Calculated properties

1. H-terminated Si0.5Ge0.5(100)-(2×1) with one H per dimer atom, etch step (*Ge)(*GeH)(*Si)Si(OH) + H2O(g) + H2O(g) → (*Ge)(*Si)Si(OH)2 + *GeH2 + H2O(g) (H2O breaking the Si-Ge dimer bond, with a second H2O as the proton's relay), at the Si that starts bonded to O at 1.66, Si at 2.36, Ge at 2.40 and Ge at 2.46 Å, whose 2.46 Å bond breaks, 1.22 nm² cell: r²SCAN+rVV10 (remark: one random arrangement of the alloy; the saddle may be that of another motion) Si-O distance at the transition state (a bond that the reaction forms) 1.79 Å, O-H distance at the transition state (a bond that the reaction forms) 1.40 Å, Ge-H distance at the transition state (a bond that the reaction forms) 2.45 Å, O-H distance at the transition state (a bond that the reaction breaks, shorter of two) 0.98 Å, O-H distance at the transition state (a bond that the reaction breaks, longer of two) 1.07 Å, Si-Ge distance at the transition state (a bond that the reaction breaks) 3.58 Å
2. rutile GeO2, substitutional Ga impurity at the Ge site complexed with a substitutional Ga impurity at the Ge site, in its lowest form at each charge: DD-r²SCAN (remark: not checked against measurements) relaxation volume (charge 0) 7.5 Å³
3. the reaction Ni(CH3CH(CH2)NC(CH3)NCH(CH3)CH3)* → Ni* + CH3CH(CH2)NC(CH3)NCH(CH3)CH3* on Ni/Si-terminated NiSi(010) (axes b < a < c): rev-vdW-DF2 (remark: this method puts whole depositions too far uphill) reaction energy (each species adsorbed separately) -0.01 eV
4. gas-phase oxidative addition of N2H4 to MoI4 to form Mo(NH2)2I4: transition-state theory with Eckart tunneling on PW6B95-D3(BJ)//ωB97X-D3(BJ) (remark: the same calculation in ωB97M-V missed its lab check on rates; a lower saddle may exist; needs a change of spin, so may be far slower; may be far slower at low pressure; a path in another spin may be far faster) log10 of the rate constant in cm³ molecule⁻¹ s⁻¹ (100 °C, triplet path, high-pressure limit) -22.6, log10 of the rate constant in cm³ molecule⁻¹ s⁻¹ (200 °C, triplet path, high-pressure limit) -20.8, log10 of the rate constant in cm³ molecule⁻¹ s⁻¹ (300 °C, triplet path, high-pressure limit) -19.6, log10 of the rate constant in cm³ molecule⁻¹ s⁻¹ (400 °C, triplet path, high-pressure limit) -18.7
5. CH3C(CH3)NCHCHN adsorbed on Al-terminated NiAl(100): rev-vdW-DF2 shortest bond from adsorbate C to surface Al 2.11 Å, shortest bond from adsorbate N to surface Al 1.89 Å, longest C-C bond length within the adsorbate 1.53 Å, longest C-N bond length within the adsorbate 1.50 Å
6. sinoite (N2OSi2), antisite N on the O sublattice complexed with a substitutional Al impurity at the Si site, in its lowest form at each charge: DFT (r2SCAN) (remark: not checked against measurements) relaxation volume (charge 0) 10.3 Å³
7. monolayer Al2SSe2 in the α-In2Se3 structure with atomic sequence Se–Al–S–Al–Se from bottom to top, relaxed from a polar start, fourfold metal below and sixfold above: r²SCAN+rVV10 lattice constant 3.700 Å
8. θ-phase TaN(0001) with one monolayer of NH occupying the lattice sites of the next N layer, reaction N-Ta(NMe2)4* + N → N-Ta(NMe2)3(NMeCH2)* + NH (hydrogen abstraction by a radical; following N-H* + Ta(NMe2)5 → N-Ta(NMe2)4* + HNMe2; the grafted Ta is bonded to one N of the surface), 0.89 nm² cell: RPBE//r²SCAN+rVV10 (remark: not checked against measurements; its electronic state is in doubt) adsorption energy before reaction (negative if bound) -0.04 eV, reaction energy (from the separated reactants to the separated products) -0.21 eV, reaction energy (from the separated reactants to the adsorbed products, before desorption) -0.71 eV, desorption energy of the gaseous product 0.50 eV
9. additional H atom in a-Ta50C25N25, mean over cells, most stable site half filled in equilibrium with ideal H2 gas: RPBE on rescaled r²SCAN geometries (remark: not checked against measurements; a cell of the glass isn't fully settled; a learned potential made the glass) log10 of the gas pressure in bar (25 °C) -2.5, log10 of the gas pressure in bar (100 °C) -0.6, log10 of the gas pressure in bar (400 °C) 2.8
10. zinc and hafnium co-doped AlN, hexagonal BN-like polymorph with planarity enforced, 16.7% and 16.7% of cation sites respectively, clamped to the wurtzite phase's (0001) plane at -1% biaxial strain, one quasi-random Al32Zn8Hf8N48 cell: HSE06 on r²SCAN+rVV10 geometries (remark: not checked against measurements) highest filled level relative to the wurtzite film's (aligned at the anions) 0.51 eV, lowest empty level relative to the wurtzite film's (aligned at the anions) -0.30 eV
11. gaseous Ir(CO)(PMe3), name: carbonyl(trimethylphosphine)iridium: G0W0@ωB97X-D3(BJ)//ωB97X-D3(BJ) (remark: not checked against measurements) binding energy of occupied level 7 (counted from the highest, with levels of like energy grouped) 10.4 eV, binding energy of occupied level 8 (counted from the highest, with levels of like energy grouped) 12.5 eV, binding energy of occupied level 9 (counted from the highest, with levels of like energy grouped) 14.3 eV, binding energy of occupied level 10 (counted from the highest, with levels of like energy grouped) 14.7 eV, binding energy of occupied level 11 (counted from the highest, with levels of like energy grouped) 14.8 eV, binding energy of occupied level 12 (counted from the highest, with levels of like energy grouped) 15.1 eV
12. vacant O site near the boundary between non-crystalline La2O3 and non-crystalline SiO2, 1.2 Å into the amorphous SiO2 from interface 1, total charge 0, reaction: Si-Si + a free H atom → Si• + H-Si, or a bridge of H: LC-ωPBE + transition-state theory with a kT/h prefactor (remark: one path at one site in one model; not checked against measurements) log10 of the zero-point-corrected reverse rate per second (at 125 °C) -0.8, log10 of the zero-point-corrected reverse rate per second (at 400 °C) 5.1
13. SiTi (space group Pnma), interstitial P diffusion: r²SCAN+rVV10 on rescaled r²SCAN geometries (remark: not checked against measurements) migration barrier for diffusion in three dimensions (without zero-point energy) 2.25 eV, migration barrier for diffusion in three dimensions (with zero-point energy from r2SCAN) 2.24 eV
14. AlAs8Ga7 (space group F-43m), substitutional Ir impurity at the Al site, an ordered alloy: r²SCAN with HSE06 band edges (remark: a lower state may be missing; unreliable, as a larger cell changes the relaxation energy greatly) relaxation energy (electron capture at charge +1) 0.19 eV, mean phonon energy (electron capture at charge +1) 21 meV
15. amorphous Ta2O5 with 4.7 OH per nm², Al atom (in C2H5Al; bonded to C, and to 3 O of the surface) of the adsorbed product of the step O-H* + O-AlEt2* → (O)2AlEt* + C2H6 (earlier: AlEt3 monomer binds at O-H and loses Et as C2H6), coverage 0.79 per nm²: r²SCAN ΔSCF on r²SCAN+rVV10 geometries (remark: not checked against measurements; one small patch, and a learned potential made the glass; the surface is metastable, as it has a lower form; the product may have lower forms) core-level Al 2p3/2 binding-energy shift (relative to Al bonded to 3 C in gaseous AlEt3) -0.51 eV, initial-state part of the Al 2p3/2 shift (relative to Al bonded to 3 C in gaseous AlEt3) 0.55 eV, final-state (screening) part of the Al 2p3/2 shift (relative to Al bonded to 3 C in gaseous AlEt3) -1.06 eV
16. CCHCHCHCHC* → 2 CHCHC* on Si-terminated Mo5Si3(110): r²SCAN+rVV10//rev-vdW-DF2 (remark: not checked against measurements) reaction energy (each species adsorbed separately) 0.56 eV